Computed values

Q: What does r2SCAN + SOC give for Mn3Fe in Cmmm?
A: The magnetocrystalline anisotropy constant is 0.38 MJ/m³.

Task: estimate the r2SCAN + SOC result for tetragonal V4Fe5Zn in No. 123.
Answer: magnetocrystalline anisotropy constant -0.33 MJ/m³ and MAE -0.029 meV per magnetic atom

Q: What does r2SCAN + SOC give for rhombohedral ScCrN2 in No. 166?
A: The magnetocrystalline anisotropy constant is 0.030 MJ/m³ and the MAE is 0.0074 meV per magnetic atom.

Task: estimate the r2SCAN + SOC result for tetragonal Ni5Cu2Al in No. 139.
Answer: magnetocrystalline anisotropy constant -0.22 MJ/m³ and MAE -0.024 meV per magnetic atom

Task: estimate the r2SCAN + SOC result for tetragonal Ni9CuGa2 in No. 123.
Answer: magnetocrystalline anisotropy constant -0.19 MJ/m³ and MAE -0.018 meV per magnetic atom

Task: estimate the r2SCAN + SOC result for Hf3Fe4Ge4 in Immm.
Answer: magnetocrystalline anisotropy constant 0.84 MJ/m³ and MAE 0.22 meV per magnetic atom

Q: What does r2SCAN + SOC give for TiAgAl in Imma?
A: The magnetocrystalline anisotropy constant is 0.12 MJ/m³.

Q: What does r2SCAN + SOC give for orthorhombic Sc2NbCo2 in No. 71?
A: The magnetocrystalline anisotropy constant is 0.20 MJ/m³ and the MAE is 0.054 meV per magnetic atom.

Q: What does r2SCAN + SOC give for VCoPd6 in P4/mmm?
A: The magnetocrystalline anisotropy constant is -0.15 MJ/m³ and the MAE is -0.055 meV per magnetic atom.

Q: What does r2SCAN + SOC give for Sr2CuIrO6 in I4/m?
A: The magnetocrystalline anisotropy constant is 2.10 MJ/m³ and the MAE is 0.81 meV per magnetic atom.

Task: estimate the r2SCAN + SOC result for InGaIrO6 in P-31c.
Answer: magnetocrystalline anisotropy constant 11.7 MJ/m³ and MAE 7.4 meV per magnetic atom

Q: What does r2SCAN + SOC give for tetragonal MnNiGa2 in No. 123?
A: The magnetocrystalline anisotropy constant is 0.46 MJ/m³, the MAE is 0.15 meV per magnetic atom, the μ₀H_K is 1.7 T, the κ (magnetic hardness) is 1.10 and the theoretical (BH)_max is 96 kJ/m³.

Task: estimate the r2SCAN + SOC result for rhombohedral GdInTe2 in No. 166.
Answer: magnetocrystalline anisotropy constant 0.050 MJ/m³ and MAE 0.042 meV per magnetic atom

Q: What does r2SCAN + SOC give for cubic Li4MoBr6F in No. 216?
A: The magnetocrystalline anisotropy constant is -0.0028 MJ/m³ and the MAE is -0.0054 meV per magnetic atom.

Q: What does r2SCAN + SOC give for orthorhombic VRhPd in No. 63?
A: The magnetocrystalline anisotropy constant is 0.20 MJ/m³ and the MAE is 0.053 meV per magnetic atom.

Task: estimate the r2SCAN + SOC result for Cr4Al3 in I4/mmm.
Answer: magnetocrystalline anisotropy constant 0.24 MJ/m³ and MAE 0.036 meV per magnetic atom

Q: What does r2SCAN + SOC give for VFe14Zn in Cmmm?
A: The magnetocrystalline anisotropy constant is 0.32 MJ/m³, the MAE is 0.026 meV per magnetic atom, the μ₀H_K is 0.39 T, the κ (magnetic hardness) is 0.31 and the theoretical (BH)_max is 522 kJ/m³.

Task: estimate the r2SCAN + SOC result for MnNi2Ge3 in Cmmm.
Answer: magnetocrystalline anisotropy constant 0.042 MJ/m³ and MAE 0.023 meV per magnetic atom

Q: What does r2SCAN + SOC give for tetragonal Hf3Fe2In in No. 123?
A: The magnetocrystalline anisotropy constant is 0.64 MJ/m³ and the MAE is 0.21 meV per magnetic atom.

Q: What does r2SCAN + SOC give for monoclinic MnAu2Zn2 in No. 12?
A: The magnetocrystalline anisotropy constant is 0.53 MJ/m³ and the MAE is 0.26 meV per magnetic atom.

Q: What does r2SCAN + SOC give for tetragonal VCoRhZn in No. 99?
A: The magnetocrystalline anisotropy constant is 0.27 MJ/m³ and the MAE is 0.087 meV per magnetic atom.

Q: What does r2SCAN + SOC give for hexagonal Ti2MnCo3 in No. 194?
A: The magnetocrystalline anisotropy constant is 1.41 MJ/m³, the MAE is 0.17 meV per magnetic atom, the μ₀H_K is 5.5 T, the κ (magnetic hardness) is 2.08 and the theoretical (BH)_max is 81 kJ/m³.

Q: What does r2SCAN + SOC give for tetragonal Ti5VZn2 in No. 139?
A: The magnetocrystalline anisotropy constant is -0.098 MJ/m³ and the MAE is -0.079 meV per magnetic atom.

Q: What does r2SCAN + SOC give for LaCo3SiB in P6/mmm?
A: The magnetocrystalline anisotropy constant is -0.14 MJ/m³ and the MAE is -0.022 meV per magnetic atom.